{"compound": "*SiI₂N(CH₃)₂ → *SiIN(CH₃)₂ + *I on NbSi₂(10-12) (Si-terminated)", "method": "harmonic transition-state theory on rev-vdW-DF2", "remark": "this method missed its lab check on barriers", "log10 of the forward rate constant in s⁻¹ at 200 °C": 9.9, "log10 of the forward rate constant in s⁻¹ at 300 °C": 10.4, "log10 of the forward rate constant in s⁻¹ at 400 °C": 10.7, "log10 of the backward rate constant in site⁻¹ s⁻¹ at 300 °C and unit coverages": 3.7}
{"compound": "SiH₃OCH(CH₂N(CH₃)₂)(CH₃)* → SiH₂OCH(CH₂N(CH₃)₂)(CH₃)* + H* on the Ni/Si-terminated NiSi(111) surface", "method": "harmonic transition-state theory on RPBE//rev-vdW-DF2", "remark": "the saddle has no imaginary mode on a rigid slab; it probably has a faster way to split; DFT didn't follow the whole path; the reactant is unbound in this method, so this means little", "log10 of the forward rate constant in s⁻¹ at 200 °C": 6.0, "log10 of the forward rate constant in s⁻¹ at 300 °C": 7.2, "log10 of the forward rate constant in s⁻¹ at 400 °C": 8.0}
{"compound": "splitting of CCHCHCC* into co-products CHCC* and CHC* on the (10-15) face of ruthenium", "method": "harmonic transition-state theory on r2SCAN+rVV10//rev-vdW-DF2", "remark": "the same calculation in rev-vdW-DF2 missed its lab check on barriers", "log10 of the forward rate constant in s⁻¹ at 200 °C": 2.6, "log10 of the forward rate constant in s⁻¹ at 300 °C": 4.4, "log10 of the forward rate constant in s⁻¹ at 400 °C": 5.8, "log10 of the backward rate constant in site⁻¹ s⁻¹ at 300 °C and unit coverages": 1.9}
{"compound": "the reaction SiH3CH3* → SiH2CH3* + H* on Co/Si-terminated CoSi(100)", "method": "harmonic transition-state theory on RPBE//rev-vdW-DF2", "remark": "it probably has a faster way to split", "log10 of the forward rate constant in s⁻¹ at 200 °C": 11.3, "log10 of the forward rate constant in s⁻¹ at 300 °C": 11.7, "log10 of the forward rate constant in s⁻¹ at 400 °C": 12.0, "log10 of the backward rate constant in site⁻¹ s⁻¹ at 300 °C and unit coverages": 10.1, "log10 of the reaction probability per incident gas molecule at 300 °C": -0.6}